DFT results

rVV10 predicts that monoclinic Sr2CaNi3Si6 (C2/m) has a calculated band gap of 0.0 eV.
HLE17 predicts that MgSiO3 ilmenite has a calculated band gap of 7.0 eV. When MgSiO3 (enstatite, Pbca) is measured, the band gap is 8.8 eV (300 K, normal-incidence specular reflectance).
DFT-HSE06 gives monoclinic AlNbO4 (P21/c) (on the lattice of ScNbO4) a calculated band gap of 3.1 eV.
HSEsol gives tetragonal BaZn3Ga (I4mm) a calculated band gap of 0.0 eV.